Computed values

second transition state of Al-N bond rupture in the wet etching of AlN by aqueous HF2⁻ (cluster model Al(OH)F(H2O)-NHAl(OH)2(H2O)), 3 further explicit waters, etchant at 1 mol/L, a path on which the metal first binds the new group; at this point: Al-F forms / ωB97M-V/SMD//B3LYP-D4 / Al-N Wiberg bond order (bond to the leaving group) 0.43 / intrinsic atomic orbital charge on the central Al 1.51 e / intrinsic atomic orbital charge on the leaving N -1.05 e / Al-F Wiberg bond order (forming bond) 0.12